PET-MAD-S 1.6 (machine-learned potential) run on YInN₂ (yttrium indium nitride) [R3̄m] finished: elastic constant C44 = 67.44 GPa, Poisson's ratio (Hill average) = 0.301, longitudinal speed of sound in a polycrystal = 6.465 km/s, transverse speed of sound in a polycrystal = 3.448 km/s, elastic Debye temperature = 481.6 K
PBEsol run on ScRu2 [P63/mmc], +1.5% biaxial strain in the (10-10) plane finished: volume = 16 Å³ per atom
PET-OMAD-S (machine-learned potential) run on WAg intermetallic [Cmmm], at 5 GPa finished: volume = 16 Å³ per atom
PET-OMat-S+D3(BJ) (machine-learned potential) run on Ca₃SSe₂ [P6̄m2] finished: elastic constant C44 = 33.39 GPa
MACE-MPA-0 (machine-learned potential) run on CdMgZn₂Te₄ (cadmium magnesium zinc telluride) [Pmm2], +1.5% uniaxial strain along [010] finished: energy relative to the unstrained cell = 0.958 meV/atom, uniaxial stress, positive in tension = 0.619 GPa
PBE run on Sr₂TlAsI₂ [P6̄m2], +2.25% biaxial strain in the (0001) plane finished: volume = 40 Å³ per atom
PBEsol run on TiVCo₂Si₂ (titanium vanadium cobalt silicide) [P2₁/m] finished: volume = 12 Å³ per atom
PBEsol run on hexagonal close-packed rhodium, at 3 GPa finished: lowest optical phonon at the zone centre (negative if imaginary) = 162.1 cm⁻¹
PBE run on Pb₄S₂SeTe [Pm], +1.5% biaxial strain in the (100) plane finished: calculated band gap = 0.3 eV
PBE run on CoAgSi₂As₂ [R3m] finished: volume = 17 Å³ per atom
PBE run on tetragonal lead titanate, -1% biaxial strain in the (110) plane finished: energy relative to the unstrained cell = 1.610 meV/atom, mean in-plane stress, positive in tension = -1.675 GPa
PET-OMat-S (machine-learned potential) run on V₆SnSb (vanadium tin antimonide) [Pm3̄], +2% biaxial strain in the (110) plane finished: energy relative to the unstrained cell = 7.034 meV/atom, mean in-plane stress, positive in tension = 3.824 GPa
PBE run on Zn₂SSe [P3m1], -1.5% uniaxial strain along [11-20] (remark: without LO-TO splitting) finished: top optical phonon = 286 cm⁻¹
PBEsol run on K₂LiMnF₆ (potassium lithium manganese fluoride) [Fm3̄m] finished: net moment = 0.4 μB per atom
HSE06@PBE run on BeCdZnSe₃ (beryllium cadmium zinc selenide) [P3m1] finished: calculated smallest direct gap = 2.093 eV
PBEsol run on Sr2BiTaO6 [I4/m] finished: volume = 15 Å³ per atom
rev-vdW-DF2 run on scacchite (manganese(II) chloride) [R3̄m] (remark: not the ground state; without LO-TO splitting) finished: top optical phonon = 246 cm⁻¹ [experimental value: highest zone-centre phonon 234.5 cm⁻¹ (298 K, A1g mode, Raman)]
LDA (VWN) run on SrMg [Pm-3m] finished: calculated band gap = 0.0 eV
r2SCAN run on Co₃Ni₂Si₁₀ (cobalt nickel silicide) [R3̄m], -3% uniaxial strain along [1-100] finished: density of states within about 0.4 eV of the Fermi level = 0.209 states/eV per atom, energy relative to the unstrained cell = 8.302 meV/atom, uniaxial stress, positive in tension = -7.191 GPa
revPBE+D3(BJ) run on InAlAsSb [Pmm2] finished: volume = 28 Å³ per atom
PET-OMat-S (machine-learned potential) run on α-lithium gallate, -1.5% uniaxial strain along [0001] finished: lowest optical phonon at the zone centre (negative if imaginary) = 196.3 cm⁻¹
PBEsol run on Ta₂Hf₃Si (tantalum hafnium silicide) [P6₃/mmc] finished: volume = 20 Å³ per atom
r²SCAN+rVV10 run on Ge2OF2 [C2/m], -1.5% biaxial strain in the (001) plane finished: lattice constant a = 8.494 Å, lattice constant c = 4.800 Å, density = 4.373 g/cm³, shortest distance from Ge to its first shell of neighbours = 1.894 Å, strain normal to the (001) plane = 0.845 %
GFN1-xTB (tight binding) run on B1 silver chloride, +1.6% biaxial strain in the (111) plane finished: energy relative to the unstrained cell = 0.535 meV/atom, mean in-plane stress, positive in tension = 0.255 GPa